HSE06 run on monoclinic HfO2 [P21/c], interstitial H next to interstitial O, charge 0, spin 1/2, about C1 symmetry, nucleus: O with 3 Hf at 2.03 to 2.11 Å, 2.35 Å from the atom with the most spin (remark: this charge is never the stable one) finished: principal component of A(¹⁷O) with the smallest absolute value = -12.4 MHz, ¹⁷O HFC principal value A_ii (second largest in magnitude) = -12.8 MHz, ¹⁷O principal hyperfine coupling constant (largest in magnitude) = -51.4 MHz, core-polarisation term of the isotropic ¹⁷O HFCC = 10.7 MHz
HSE06 run on low quartz (silicon dioxide), (N_{O}–Ge_{Si}) defect complex, charge 0, spin 1/2, about C1 symmetry, nucleus: O with 2 Si at 1.61 Å, 2.67 Å from the atom with the most spin finished: principal component of A(¹⁷O) with the smallest absolute value = 3.24 MHz, ¹⁷O HFC principal value A_ii (second largest in magnitude) = 3.30 MHz, ¹⁷O principal hyperfine coupling constant (largest in magnitude) = -17.0 MHz, core-polarisation term of the isotropic ¹⁷O HFCC = 5.37 MHz